Crystal & Case & Method & Remark & Position of the -1/-2 charge transition level relative to the valence-band maximum of 4H-SiC [eV] \\
\hline
near-interfacial C_i defect in the SiO$_{2}$-on-4H-SiC(11-20) structure & in amorphous SiO$_{2}$, 4.6 Å from interface 2, coordinated by 1 O and 1 Si in charge state +2 and by 1 O and 2 Si in charge state -2 & DFT-r2SCAN & one site in one model; one charge is only metastable; not converged with the cell's size; the same calculation in HSE06 missed its lab check & 3.17 \\